[LAK on r²SCAN geometries] In-Ga-Zn oxide (amorphous, 1:4:1 metal atomic ratio), Ga atom (bonded to 4 O; 2.56 Å from the defect) at an O vacancy (charge +2; the missing O was bonded to 2 Ga and 1 Zn; nearest metals Ga at 2.0 Å, Ga at 2.3 Å, Ga at 2.6 Å, Zn at 2.7 Å and In at 3.4 Å) (remark: such values missed their lab check; a learned potential made the glass; includes a lasting rearrangement of the glass): C_Q(⁷¹Ga) = -21.6 MHz
[HSE06 on r²SCAN geometries] a-GaZnO (Ga:Zn = 2:1), Ga atom (bonded to 4 O; 3.00 Å from the defect) at an O vacancy holding two H (charge 0; as two H on metals; the missing O was bonded to 2 Ga and 1 Zn; nearest metals Ga at 1.7 Å, Zn at 1.8 Å, Ga at 2.1 Å, Ga at 3.0 Å and Ga at 3.3 Å) (remark: such values missed their lab check; a learned potential made the glass): C_Q(⁷¹Ga) = 13.8 MHz
[LAK on r²SCAN geometries] a-InGaO (In:Ga = 1:2), Ga atom (bonded to 4 O; 3.33 Å from the defect) at interstitial H (charge +1; as a hydroxyl; nearest metals Ga at 2.5 Å, Ga at 2.7 Å, Ga at 2.7 Å, In at 2.7 Å and Ga at 3.3 Å) (remark: such values missed their lab check; a learned potential made the glass; the sign means little, as η is near 1): C_Q(⁷¹Ga) = 11.2 MHz
[DFT (r2SCAN)] amorphous In-Ga oxide (In:Ga = 1:5), Ga atom (bonded to 5 O; to 4 O without the defect; 3.44 Å from the defect) at interstitial H (charge -1; as a hydroxyl; nearest metals Ga at 2.3 Å, Ga at 2.5 Å, Ga at 2.6 Å, Ga at 2.7 Å and Ga at 2.7 Å) (remark: such values missed their lab check; a learned potential made the glass; metals trap two of the electrons, and in HSE06 such forms are almost never as stable as charge +1; includes a lasting rearrangement of the glass): C_Q(⁷¹Ga) = -8.5 MHz, asymmetry parameter η of the electric field gradient tensor = 0.36
[HSE06 on r²SCAN geometries] a-GaZnO (Ga:Zn = 5:1), Ga atom (bonded to 4 O; 3.80 Å from the defect) at an O vacancy holding one H (charge +1; as H on metal; the missing O was bonded to 3 Ga and 1 Zn; nearest metals Ga at 1.7 Å, Ga at 2.1 Å, Ga at 2.3 Å, Zn at 2.8 Å and Ga at 3.5 Å) (remark: such values missed their lab check; a learned potential made the glass): C_Q(⁷¹Ga) = -19.5 MHz
[HSE06 on r²SCAN geometries] In-Ga-Zn oxide (amorphous, 2:3:1 metal atomic ratio), Ga atom (bonded to 5 O; 3.81 Å from the defect) at an O vacancy holding one H (charge +1; as H on metal; the missing O was bonded to 1 In and 2 Ga; nearest metals Ga at 1.8 Å, In at 2.2 Å, Ga at 2.5 Å, Ga at 3.4 Å and Ga at 3.8 Å) (remark: such values missed their lab check; a learned potential made the glass): C_Q(⁷¹Ga) = 23.4 MHz